Calculated properties

Formula, Symmetry, Case, Method, Remark, Result
"clean, 2×1-reconstructed (001) face of silicon", -, "band of the symmetric Si-Cl stretch of Cl bonded to Si (mixed with the motion of the slab's own bonds; Si-Si stretch of Si bonded to two Cl and two Si; one mode per cell) at the reacting site after the step SiCl2(g) → SiCl2* (at the two atoms of one dimer (bare Si and bare Si)), 2.4 nm² per periodic cell", r²SCAN+rVV10, "the product may have lower forms; less sure, as it couples to atoms that were held", relative weight of the specified vibration in the band 42 %
"Ge–Ge bond breaking in GeH(GeH3)(OH)–GeH3 by F⁻ accompanied by NH4⁺ in aqueous medium, a molecular model of germanium", -, "3 extra waters included explicitly, relative to the preassociated etchant at 1 M, direct path without adduct, other than the lowest found", r²SCAN-D4/SMD//B3LYP-D4, this method missed its lab check; ωB97M-V's barriers for Ge and SiGe are far above those from measured etch rates, "ΔG‡(25 °C, largest rise from reactants or any earlier minimum) 111.4 kJ/mol"
Si dangling bond back-bonded to two Si and one O near the Al2O3/Si(001) interface, -, "0.6 Å into the Si from interface 2, the lower (001) face of Si against Al2O3, total charge 0, reaction: Si-H + H2O → Si-OH + H2", r²SCAN, one path at one site in one model; only H's modes are counted; not checked against measurements, "ZPE correction to the forward barrier (H) -0.132 eV; ZPE correction to the forward barrier (D) -0.094 eV; zero-point shift of the backward barrier, protium 0.006 eV; zero-point contribution to the barrier of the back reaction with deuterium 0.004 eV; zero-point energy correction to the reaction energy, with hydrogen -0.138 eV; ΔE_ZPE (reaction, D) -0.098 eV"
AlAs (space group F-43m) doped with 6.8×10²⁰ cm⁻³ S occupying 3.12% of the As sublattice, -, "periodic dopants in the neutral charge state, lattice vectors of the r2SCAN-relaxed undoped host, spin-orbit effects omitted", HSE06 on r²SCAN geometries, not checked against measurements, Fermi energy measured from the bottom of the conduction band in the dopant-free host with as many added electrons and a uniform neutralizing background 0.344 eV
Ni3Si (trinickel silicide), "Pm-3m, cubic", "bound I–vacancy pair, with the vacancy on the Ni site,, I coordinated by 11 Ni and 1 Si, one Si displaced from its site onto the Ni sublattice, vacancy formation energy included, I from HI with H2 as by-product, removed Ni referenced to elemental Ni", PBEsol on rescaled r²SCAN geometries, not checked against measurements, solution energy without ZPE correction 4.54 eV; energy of solution corrected for zero-point vibrations using r2SCAN frequencies 4.56 eV
C on Si's site with added H near the interface of SiO2 on the polar faces of 4H-SiC, -, "1.4 Å into the 4H-SiC from interface 2, the C face, (000-1), of 4H-SiC against SiO2", HSE, one site in one model; not checked against measurements, "energy of the passivation reaction with atoms taken from or returned to H2 molecules, for a Fermi level in the middle of the 4H-SiC band gap (negative when exothermic) 0.51 eV"
gaseous NI2, -, name: nitrogen diiodide, binary-encounter-Bethe (BEB) theory on Hartree-Fock orbitals with an ωB97M-V threshold, not checked against measurements; its ionization threshold is unsure, electron-impact ionisation rate coefficient for Maxwellian electrons at kT = 2 eV 5.7e-16 m³/s; electron-impact ionisation rate coefficient for Maxwellian electrons at kT = 3 eV 4.1e-15 m³/s
a-Ta2O5 (4.7 OH/nm²), -, "N atom (in C4H12HfN2; bonded to 2 C and Hf; one of 2 alike) of the adsorbed product of the step O-H* + O-Hf(NMe2)3* → (O)2Hf(NMe2)2* + HNMe2 (earlier: Hf(NMe2)4 binds at O-H and loses NMe2 as HNMe2), adsorption density 0.79 nm⁻²", r²SCAN+rVV10, "one small patch, and a learned potential made the glass; the surface is metastable, as it has a lower form; the product may have lower forms", interatomic distance between bonded N and C atoms 1.45 angstrom; interatomic distance between bonded N and Hf atoms 2.02 angstrom; height h above the top non-H atom of the adsorbate-free slab 1.5 angstrom
Si(001)–SiO2 interface, -, Si atom (bonded to 3 Si at 2.34 to 2.39 Å and 1 P at 2.35 Å; bonded to the added P; 2.4 Å into the Si from the interface) at P on Si's site with added H (charge +2; 2.7 Å into the Si from the interface) in a stack, r²SCAN ΔSCF on HSE06 geometries, atoms' shifts narrowly missed their lab check; one small model of the interface; the frozen core made Si's shifts 12% too large in test molecules, XPS binding-energy shift of Si 2p from the same atom's defect-free value 1.15 eV
zircon-type hafnium(IV) silicate, -, "F–P complex (F_O–P_Si), charge -1, spin 1/2, about C1 symmetry, nucleus: O with 1 P at 1.70 Å and 2 Hf at 2.11 to 2.16 Å, 1.7 Å from the atom with the most spin", HSE, this charge is never the stable one, net p-electron spin within the atom's projector augmented-wave sphere 0.082 electrons
the aqueous oxidation of the Ge-Si bond of Ge(GeH3)(SiH3)(OH)-SiH3 (a cluster model of SiGe) by peracetic acid, -, "3 further explicit waters, etchant at 1 mol/L, multistep oxidation", B3LYP-D4/C-PCM, this method missed its lab check; the vibrations don't confirm a saddle; ωB97M-V's barriers for Ge and SiGe are far above those from measured etch rates, free energy difference at 25 °C between the two points that fix the ωB97M-V barrier (upper minus lower) 65.1 kJ/mol
NbN (niobium(III) nitride), "P-6m2, hexagonal", Na-on-Nb substitution, PBEsol on r²SCAN geometries, not checked against measurements; a structure wasn't relaxed in its final electronic state, solution energy of Na relative to bulk Na and bulk Nb 3.84 eV
Ti (titanium), "P6_3/mmc, hexagonal", "free-standing [2-1-10] nanowire (d = 0.61 nm), 5-atom repeat unit, axial transport at 300 K", PBEsol on rescaled r²SCAN geometries, not checked against measurements; partly reconstructed from the ideal cut, G_ball (ΔE_F = -0.2 eV) 3.22 G₀; G_ball (ΔE_F = -0.1 eV) 3.17 G₀; G_ball (ΔE_F = +0.1 eV) 3.52 G₀; G_ball (ΔE_F = +0.2 eV) 3.23 G₀
Al(CH3)2Cl_ad on the CoAl(110) facet terminated by both Al and Co and already bearing PF3 at a surface density of 3.3 nm⁻², -, slab cell with a surface area of 0.91 nm², rev-vdW-DF2, an adsorbate has partly split, "shortest interfacial Al–Co bond, adsorbate Al to surface Co 2.32 angstrom; shortest Al(adsorbate)–Al(surface) bond length 2.97 angstrom; shortest interfacial Cl–Co bond, adsorbate Cl to surface Co 2.40 angstrom; shortest interfacial Cl–Al bond, adsorbate Cl to surface Al 2.58 angstrom; d_max(Al-C) within the adsorbate 2.02 angstrom; d(Al–Cl) in the adsorbate 2.79 angstrom"
bare InP(110), -, "etch step CCl4(g) → CCl3 (near the surface, with no covalent bond to it) + Cl (on 1 In) (CCl4 breaking its C-Cl bond), 1.47 nm² cell", RPBE//r²SCAN+rVV10, not checked against measurements, adsorption energy before reaction (negative if bound) 0.33 eV; ΔE_rxn (separated reactants → product) 0.80 eV
cubic indium sesquioxide, -, "Ga–Mo complex (Ga_In–Mo_In), charge state +2, total spin 1/2, In sites with CN = 6 (avg. In–O 2.19 Å) and CN = 6 (avg. 2.19 Å), point group ≈ C1", PBEsol on HSE06 geometries, -, integrated spin density summed over all Ga sites 0.00 electrons; integrated spin density summed over all In sites 0.11 electrons; integrated spin density summed over all Mo sites 0.62 electrons; integrated spin density summed over all O sites 0.26 electrons
pristine NiSi(010) in the Pnma setting with b as the smallest lattice parameter, -, "Co atom (bonded to 3 C, and to 2 Si and 2 Ni of the surface) of intact adsorbed CoCp(CO)2, adsorption density 0.89 nm⁻²", r²SCAN+rVV10, "the thin slab distorts; the surface is metastable, as it has a lower form; partly dissociated, with a bond stretched by over 18%", shortest Co–C bond 1.72 angstrom; longest Co–C bond 2.32 angstrom; distance from Co to the nearest surface Si atom 2.21 angstrom; longest adsorbate–surface Co–Si bond 2.24 angstrom; distance from Co to the nearest surface Ni atom 2.50 angstrom; longest adsorbate–surface Co–Ni bond 2.69 angstrom
amorphous InGaZnO_x (In/Ga/Zn molar ratio 10/1/1), -, "In atom (bonded to 5 O; 3.74 Å from the defect) at an O vacancy (charge 0; the missing O was bonded to 4 In; nearest metals In at 1.5 Å, In at 1.9 Å, In at 2.4 Å, In at 2.6 Å and In at 3.7 Å)", LAK on r²SCAN geometries, "such values missed their lab check, which had only other elements; a learned potential made the glass; includes a lasting rearrangement of the glass", C_Q(¹¹⁵In) 161 MHz
elementary step Hf(HBr)(NH)Br3* → Hf(NH)Br3* + HBr* on HfN(100) with mixed Hf/N termination, -, -, harmonic transition-state theory on r²SCAN+rVV10//rev-vdW-DF2, "the same calculation in rev-vdW-DF2 missed its lab check on barriers; freeing the products takes more than this barrier; only an estimate, as no saddle converged; a reactant or product has no intact minimum", base-10 logarithm of the forward reaction rate constant in s⁻¹ at 200 °C 9.2; base-10 logarithm of the forward reaction rate constant in s⁻¹ at 300 °C 9.8; base-10 logarithm of the forward reaction rate constant in s⁻¹ at 400 °C 10.2
pristine Ta(110), -, "F atom (in F3Si; bonded to Si, and to Ta of the surface; one of 2 alike) of reacted SiF4 (split into F3Si (on Ta) and F (on Ta)), adsorption density 0.81 nm⁻²", r²SCAN ΔSCF on r²SCAN+rVV10 geometries, not checked against measurements; other products may be lower, "BE(F 1s) + Φ(adsorbate-free surface) − BE(F 1s, F bonded to Si in SiF4 gas) -3.81 eV; F 1s BE shift, initial-state part (adsorbate-free surface WF added, reference: F bonded to Si in gas-phase SiF4) 0.09 eV; electronic relaxation part of the work-function-corrected fluorine 1s XPS shift vs. F attached to Si in SiF4 vapour (Φ of the adsorbate-free surface added) -3.90 eV"
bare (110) face of NiAl, -, "surface Ni atom (bonded to 6 Al and 4 Ni, and to Cl and W of the adsorbate; level with the adsorbate-free surface's top heavy atom) beside intact adsorbed WCl6, adsorption density 1.08 nm⁻²", RPBE ΔSCF on r²SCAN+rVV10 geometries, "its lab check passed, but had no case like this; partly dissociated, with a bond stretched by over 18%; may be in another magnetic state; at best metastable, as a reacted form is lower", Ni 2p3/2 core-level binding energy relative to E_F (calibrated against one experimental peak) 852.73 eV; ΔBE(Ni 2p3/2) vs. the substrate peak -0.15 eV
antipolar orthorhombic (Pbca) ZrO2 with Er on 6.25% of the cation sites and compensating vacancies on 1.56% of the O sites, -, "clamped to the polar phase's (111) plane at 0% biaxial strain, in its own lowest orientation, one quasi-random Zr30Er2O63 cell", GGA-PBEsol, not checked against measurements; 4f levels left out, calculated E_gap (counting any defect levels) 3.4 eV
hexagonal gallium mononitride, -, "As–Li complex (As_N–Li_Ga), charge -1, spin 1/2, about C3v symmetry, nucleus: As with 3 Ga at 2.30 Å and 1 Li at 2.39 Å, part of the defect and with the most spin", HSE, the isotropic part lacks core polarization; in a test radical the isotropic part was over 25% off the all-electron value, ⁷⁵As A-tensor principal value closest to zero 459 MHz; ⁷⁵As A-tensor principal value (second largest in magnitude) 459 MHz; ⁷⁵As A-tensor principal value A_3 (ordered by increasing magnitude) 1014 MHz
"hydroxylated anatase TiO2(001), with 4.7 terminal OH per nm²", -, "surface O atom (bonded to Ti, and to Zr of the adsorbate; level with the adsorbate-free surface's top heavy atom) beside reacted Zr(NMe2)4 (turned into C8H26N4Zr (with H2 from the slab, on O)), coverage 0.78 per nm²", r²SCAN+rVV10, the real surface's full reconstruction is left out; other products may be lower, interatomic distance between bonded O and Ti atoms 1.75 angstrom; substrate–adsorbate bond distance d(O–Zr) 2.05 angstrom
gaseous InMe2(OiPr), -, name: isopropoxodimethylindium, G0W0@ωB97X-D3(BJ)//ωB97X-D3(BJ), not checked against measurements, "binding energy of the occupied level numbered 2 from the HOMO, degenerate sets counted once 9.9 eV; binding energy of the occupied level numbered 3 from the HOMO, degenerate sets counted once 11.8 eV; binding energy of the occupied level numbered 4 from the HOMO, degenerate sets counted once 12.3 eV; binding energy of the occupied level numbered 5 from the HOMO, degenerate sets counted once 12.5 eV; binding energy of the occupied level numbered 6 from the HOMO, degenerate sets counted once 13.3 eV; binding energy of the occupied level numbered 7 from the HOMO, degenerate sets counted once 14.0 eV"
BaTiO3–BaZrO3 perovskite superlattice with (110) orientation, -, "period: 1 + 1 cation planes, stress: zero, space group: P4mm", r²SCAN+rVV10, not checked against measurements, max. O displacement from ideal site 0.07 angstrom
C on O's site with added H near the interface of amorphous SiO2 on β-Ga2O3(-201), -, 3.2 Å from interface 1 on the β-Ga2O3 side, HSE, one site in one model; the passivant doesn't stay bonded at the defect; its depth differs with its charge; not checked against measurements, "dissociation energy for release of a free H atom, defect charge q = -1 in both initial and final states 3.98 eV; binding energy (positive if bound) relative to a free H atom (Fermi level at the CBM of β-Ga2O3) 1.98 eV"
amorphous InGaZnO_x (In/Ga/Zn molar ratio 5/1/3), -, "Zn atom (bonded to 5 O; 3.47 Å from the defect) at an O vacancy holding one H (charge +1; as H on metal; the missing O was bonded to 2 In and 2 Zn; nearest metals Zn at 1.8 Å, In at 2.2 Å, In at 2.2 Å, Zn at 2.9 Å and Zn at 3.5 Å)", HSE06 on r²SCAN geometries, such values missed their lab check; a learned potential made the glass, ⁶⁷Zn quadrupolar coupling constant C_Q -15.8 MHz
gas-phase abstraction Hf(N(CH3)2)3Cp + H → Hf(CH3NCH2)(N(CH3)2)2Cp + H2, -, -, ωB97M-V//ωB97X-D3(BJ), this method missed its lab check on transition metals' reaction enthalpies, molar reaction enthalpy Δ_rH at T = 298 K -64.9 kJ/mol; Gibbs free energy of reaction at 100 °C and 1 bar -69.0 kJ/mol; Gibbs free energy of reaction at 200 °C and 1 bar -70.9 kJ/mol; Gibbs free energy of reaction at 300 °C and 1 bar -72.9 kJ/mol; Gibbs free energy of reaction at 400 °C and 1 bar -75.1 kJ/mol
MgO (magnesium monoxide), "Fm-3m, cubic", "Os-on-Mg substitution, charge +2, spin 1, about D4h symmetry, nucleus: Mg with 6 O at 2.04 to 2.17 Å, 3.04 Å from the atom with the most spin, mean of 8 alike", DD-PBE0 on HSE06 geometries, -, magnesium-25 quadrupole coupling constant eQV_zz/h -2.44 MHz; spin-up minus spin-down electron count in the atom's Voronoi cell 0.002 electrons
single Cr atom on free-standing 1L 1H-MoS2 with one S vacancy in the upper face at ε = +2% (biaxial tension), -, -, rev-vdW-DF2 on r²SCAN+rVV10 geometries, the same calculation in r2SCAN+rVV10 missed its lab check; the top is a crossing of two electronic states, E_TS − E_free atom for penetration through the sheet -0.11 eV; energy at the through-sheet saddle point with respect to an adatom on the defect-free sheet 1.34 eV
amorphous oxide of In and Ga in the atomic ratio 1:1, -, "O atom (bonded to 2 In and 1 Ga; 3.93 Å from the defect) at an O vacancy holding two H (charge +2; as one H on metal and a hydroxyl; the missing O was bonded to 3 Ga; nearest metals Ga at 1.9 Å, Ga at 2.0 Å, Ga at 2.4 Å, In at 3.3 Å and Ga at 3.3 Å)", r²SCAN, "not checked against measurements; a learned potential made the glass; without the cell's charged background, about 0.2 eV higher per unit of positive charge; with the core hole its sign may differ", "initial-state O 1s core-level binding energy shift relative to the O average in the defect-free film -0.02 eV; initial-state contribution to the O 1s binding energy shift, referenced to the same atom with no defect present -0.05 eV"